Calculations on Cs2Cu2HfS4 [C2/m] with r2SCAN meta-GGA yield a formation energy per atom of -1.26 eV per atom.

Calculations on NiSrF5 [#19] with r²SCAN+U yield a conduction-band density-of-states effective mass of 13 mₑ, an effective density of states for electrons at T = 300 K of 1.2e+21 per cm³, an energy offset of the next same-spin conduction band of 0.00 eV, a separation between Ec↑ and Ec↓ of 1.53 eV, a valence-band hole effective mass of 3.9 mₑ and a hole DOS mass mdh of 2.3 mₑ.